DFT results

When the magnesium tin telluride MgSnTe2 (space group R-3m, no. 166) is calculated with r²SCAN+rVV10, the E_f is -0.60 eV atom⁻¹.
When Ag (space group C2/m, no. 12) is calculated with r²SCAN+rVV10, the E_f is 0.08 eV atom⁻¹.
When Zr5MnAl3 intermetallic (space group P6_3/mcm, no. 193) is calculated with r2SCAN, the E_f is -0.29 eV atom⁻¹.
We ran r2SCAN on TiAgAu intermetallic (space group Pnma, no. 62) and found that its E_f is -0.26 eV atom⁻¹.